First-principles data

## UGeH (space group Cmcm)
DFT (r2SCAN) results
size of the spin moment per uranium atom with spin-orbit interaction included: 1.95 μ_B
total spin moment M_spin with spin–orbit coupling (SOC): 2.78 μB per formula unit